Calculated properties

| compound | space group | case | method | remark | result |
|---|---|---|---|---|---|
| orthorhombic PbSnSe2 | Cmmm | (001) face, thickness t = 15.1 Å | DFT-r2SCAN | - | ionisation energy 4.15 eV |
| rhombohedral LiAlPb2O6 | R3 | - | DFT-HSE06 | - | theoretical widest DOS gap near the Fermi level EF 2.046 eV; theoretical E_LUMO − E_HOMO 2.046 eV |
| orthorhombic Ca2PdCuAl4 | Amm2 | Vac_Ca× center (next to 10 Al and 3 Pd), 32-atom supercell, referenced to the pure elements | DFT-PBEsol | - | formation enthalpy 2.63 eV |
| CaCuSb | P63/mmc | neutral H interstitial, 24-atom cell, from the pure elements | DFT-r2SCAN | - | formation enthalpy 0.44 eV |
| tetragonal RbMgSb | P4/nmm | (100) face, thickness t = 21.8 Å | DFT-PBEsol | - | EA 2.54 eV |
| tetragonal Sn3Te | P4/mmm | (110) face, thickness t = 9.2 Å | DFT-HSE06 | doubtful: it includes the strain energy of another functional's geometry | surface energy per unit area 0.32 J/m² |
| rhombohedral K2TlGaF6 | R-3 | Br_F center, sublattice concentration 1/18 | DFT-HSE06 | - | energy of substitution 2.31 eV |
| Ba3Zn2Ge4 | - | (110) film, about 8 Å thick (on the ordered crystal's own axes), with Mg for the outermost Zn | HSE12s | - | theoretical electronic band gap 0.00 eV |
| hexagonal MgLaSn | P63/mmc | As_Sn center, sublattice concentration 1/12 | DFT-r2SCAN | - | a 4.796 Å; c 17.09 Å; average nearest-neighbor distance at the 3-coordinate dopant site 2.746 Å; relative variation of the volume per atom -1.016 % |
| rhombohedral K4MnBr6 | R-3c | Vac_K× center (6-fold site), cell size N_atoms = 44 | DFT-PBEsol | - | total magnetization of the cell 19 μ_B; maximum local spin moment 4.383 μ_B |
| B2 PdAl | Pm-3m | Co_Al center, sublattice concentration 1/16 | DFT-r2SCAN | doubtful | energy of substitution 1.45 eV |
| Ga5Al2As2Sb5 | P1 | neutral Al vacancy (next to 4 Sb), 28-atom cell, from the pure elements | PET-OMAD-S+D3(BJ) (machine-learned potential) | - | formation enthalpy 1.78 eV |
| Pt3SnSeS7 | Cm | Au substituting for Pt (site 3 of 3), 8.33% Au | DFT-PBEsol | - | total magnetization of the cell 0.999 μ_B; maximum local spin moment 0.245 μ_B |
| trigonal Mg2PbS3 | P-3m1 | (11-20) face, thickness t = 9.5 Å | DFT-HSE06 | - | theoretical electronic band gap 1.51 eV |
| VFe2Pt3 | - | (110) film, about 8 Å thick ({110} on the underlying tetragonal axes) | DFT-PBEsol | doubtful | vacuum work function 4.93 eV |
| tetragonal ordered NbW0.5Mo0.5 | P4/mmm | Vac_Nb× center, cell size N_atoms = 32 | DFT-r2SCAN | - | DOS near EF (about ±0.4 eV) 0.726 states/eV per atom |
| trigonal La6RhCo2 | P-31m | - | DFT-HSE06 | - | theoretical electronic band gap 0.00 eV |
| trigonal RbAu3Se2 | P-3m1 | - | DFT-PBEsol | - | heat of formation -0.37 eV per atom |
| tetragonal La4YSe5 | I4/mmm | (110) face, thickness t = 8.9 Å | DFT-r2SCAN | - | vacuum work function 2.22 eV |
| A15 V3Ir | - | Zn_Ir center, sublattice concentration 1/8 | DFT-r2SCAN | - | DOS near EF (about ±0.4 eV) 0.791 states/eV per atom |
| tetragonal SrAu2Ag2 | I4/mmm | (100) face, thickness t = 6.2 Å | vdW-DF3-opt2 | doubtful | DOS near EF (about ±0.2 eV) 0.371 states/eV per atom |
| orthorhombic La2AlSi | Amm2 | (010) face, thickness t = 6.7 Å | DFT-PBEsol | - | DOS near EF (about ±0.2 eV) 1.250 states/eV per atom |
| CaZn3Ga | I4mm | - | DFT-PBEsol | without LO-TO splitting | highest optical phonon frequency at Γ 219 cm-1 |
| cubic Sc2Rh6B | Fm-3m | Sc_Rh× center, 36-atom supercell, referenced to the pure elements | DFT-HSE06 | doubtful: it includes the strain energy of another functional's geometry | formation enthalpy -0.25 eV |
| orthorhombic ordered Mg2.5Zn0.5Ag | Pbam | - | OFR2 | - | DOS near EF (about ±0.4 eV) 0.298 states/eV per atom |
| tetragonal HfPt9Zn2 | P4/mmm | B_i× center, cell size N_atoms = 24 | rev-vdW-DF2 | - | DOS near EF (about ±0.4 eV) 0.531 states/eV per atom |
| triclinic SnGe13 | P1 | - | DFT-r2SCAN | - | DOS near EF (about ±0.4 eV) 0.026 states/eV per atom |
| FeNb2S6 | - | Vac_S× center (site 1 of 3) in a sheet, cell size N_atoms = 27 | DFT-PBEsol | - | separation of the outermost nuclei along the surface normal 3.555 Å; average displacement of first-nearest-neighbor atoms away from the defect site 0.171 Å; largest host-atom relaxation distance 0.522 Å |
| rhombohedral AuSn2Sb | R-3m | (11-20) face, thickness t = 6.3 Å | DFT-HSE06 | doubtful: it includes the strain energy of another functional's geometry | surface energy per unit area 0.51 J/m² |
| Au2Ag3In2 | C2/m | - | DFT-HSE06 | - | DOS near EF (about ±0.4 eV) 0.234 states/eV per atom |
| hexagonal Ba2Sr3Al5Sn | P-6m2 | Ga_Al center (3-fold site), sublattice concentration 1/20 | DFT-r2SCAN | doubtful | DOS near EF (about ±0.4 eV) 0.321 states/eV per atom |
| tetragonal Y4CSn2 | I4/mmm | Vac_C× center, 35-atom supercell, referenced to the pure elements | DFT-HSE06 | doubtful: it includes the strain energy of another functional's geometry | formation enthalpy 1.60 eV |